Calculated properties

We ran PBEsol on tetragonal BaMn2SnO6 (space group P4/mmm) (at a pressure of 3 GPa) and found that its change in volume is -1.621 %.